Simulation summary

Formula & Symmetry & Method & Formation enthalpy [eV per atom] \\
\hline
Cd$_{3}$PbTe$_{4}$ & Cm & r²SCAN+rVV10 & -0.42 \\
SnCdTl$_{2}$Te$_{4}$ & I-42m & PET-OMAD-S (machine-learned potential) & -0.10 \\